When Pb4Te3Se [Pm-3m] is calculated with LDA, the bulk modulus is 51 GPa. When a Hf-for-Zr substitution (Hf_Zr) (14-fold site) in AgZr5Sb3 [P6_3/mcm] (5% Hf) is calculated with PBE, the lattice constant a is 8.725 Å, the lattice constant c is 5.893 Å, the mean distance from the doped site to its 14 nearest neighbours is 3.242 Å and the change in volume per atom is -0.125 %. When a neutral Ni self-interstitial (Ni_i) in Ni20Mg3B6 [Fm-3m] (29-atom cell, from the pure elements) is calculated with MACE-MPA-0 (machine-learned potential), the formation energy is 2.47 eV. We ran PBE on Ni2WTi [P4/mmm] and found that its density of states within about 0.2 eV of the Fermi level is 0.920 states/eV per atom, its mean Fermi velocity is 2.951 10⁵ m/s, its largest spin moment on one atom is 0.000 μB and its spin polarisation near the Fermi level is 0.90 %. We ran PBEsol on a neutral In antisite on the Sb site (In_Sb) (site 2 of 3) in ordered In0.75Ga0.25As0.25Sb0.75 [Pmm2] (32-atom cell) and found that its mean outward shift of the defect site's first shell of neighbours is -0.026 Å and its largest shift of a host atom is 0.126 Å. When the MoW2Si6(001) surface [C222] (6.6 Å film) is calculated with PBE, the work function is 4.29 eV. We ran optB88-vdW on Sb substituting for Te in PtTe [R-3m] (25% Sb) and found that its density of states within about 0.4 eV of the Fermi level is 0.492 states/eV per atom. We ran PBE on Ga4YLi [P-6m2] and found that its density of states within about 0.4 eV of the Fermi level is 0.137 states/eV per atom.